First-principles data

When an inhibitor layer of FC6H4NH2 (bound by FC6H4NH2 → C6H5NF* + ½ H2) on bare W(110) surface (1.48 nm² cell, 0.7 molecules per nm²) is calculated with r²SCAN+rVV10, the mean N–W bond distance between adsorbate and surface is 2.22 angstrom, the mean C–W bond distance between adsorbate and surface is 2.37 angstrom, the mean fragment charge (Bader) for the largest adsorbed piece of a molecule is -1.73 e and the inhibitor-induced change in the dipole moment of the cell, relative to the uninhibited surface, positive if its positive end points away from the surface is 0.42 e Å.